DFT results

- transition state of the gas-phase ligand exchange Ru(acac)2(CO)2 + AlCl3 → Ru(acac)Cl(CO)2 + Al(acac)Cl2, singlet path, step 1 of 2; acac: acetylacetonate: ωB97X-V Ru–O separation for the bond that undergoes scission in the reaction 2.10 angstrom, Mayer bond order (MBO) of the Ru–O bond cleaved during the reaction 0.46, Al–Cl separation for the bond that undergoes scission in the reaction 2.15 angstrom, Mayer bond order (MBO) of the Al–Cl bond cleaved during the reaction 0.97, Ru–Cl distance (bond formed in the reaction) 3.11 angstrom, Ru-Cl MBO (bond formed on reaction) 0.17